Simulation summary

crystal & system & functional & remark & segregation energy relative to a substitutional site in bulk Ru (negative = favorable segregation) [eV] \\
\hline
Ge solute at the hcp Ru Σ7 (0001) twist grain boundary & Ru substitutional site, 1.1 Å off the boundary plane, 1 solute/1.33 nm² & DFT-r2SCAN & this method missed its lab check & -0.45 \\